DFT results

## KPd₆B₂ (P-31m)
r²SCAN, from the Fermi surface results
mean plasma energy ħω_p: 5.01 eV

## La₄Pt₃ (I-43d)
PBEsol, from the Fermi surface results
mean plasma energy ħω_p: 2.00 eV

## Nb₂NCl₂ (R-3m)
r²SCAN, from the Fermi surface results
mean plasma energy ħω_p: 3.42 eV

## YNbCo₂Ge₂Si₂ (Immm)
r²SCAN, from the Fermi surface results
mean plasma energy ħω_p: 2.62 eV

## ThCoSi₂ (Cmcm)
r²SCAN, from the Fermi surface results
mean plasma energy ħω_p: 4.11 eV

## Ti₂Pd₃Pt₃ (P6₃/mmc)
PBEsol, from the Fermi surface results
mean plasma energy ħω_p: 1.39 eV

## YRh₂Zn₃ (P6/mmm)
r²SCAN+rVV10, from the Fermi surface results
mean plasma energy ħω_p: 4.90 eV

## NaIrO₃ (Pm-3m)
r²SCAN, from the Fermi surface results
mean plasma energy ħω_p: 4.49 eV

## TaS3 (P21/m)
r²SCAN+rVV10, from the Fermi surface results
mean plasma energy ħω_p: 5.15 eV

## SrGaSn (P63mc)
PBE, from the Fermi surface results
mean plasma energy ħω_p: 3.52 eV

## Ca₂Tl₈N (P-3m1)
r²SCAN+rVV10, from the Fermi surface results
mean plasma energy ħω_p: 4.46 eV

## ZrNiIn (P-62m)
r²SCAN+rVV10, from the Fermi surface results
mean plasma energy ħω_p: 2.58 eV

## Sc₆IrTe₂ (P-62m)
r²SCAN, from the Fermi surface results
mean plasma energy ħω_p: 1.82 eV

## LaRhH₅ (Immm)
r²SCAN+rVV10, from the Fermi surface results
mean plasma energy ħω_p: 3.55 eV

## L12 TiCo₃
PBE, from the Fermi surface results
mean plasma energy ħω_p: 4.67 eV

## La2H5 (R-3m)
r²SCAN+rVV10, from the Fermi surface results
mean plasma energy ħω_p: 2.10 eV